First-principles data

* Ag4Al4Ba3 (I-43m, cubic): r²SCAN mean Bader charge (Ba) 1.19 e, mean Bader charge (Ag) -1.44 e, mean Bader charge (Al) 0.55 e
* B3H4Na3O8 (Cc, monoclinic): r²SCAN elastic constant (C46) -2.9 GPa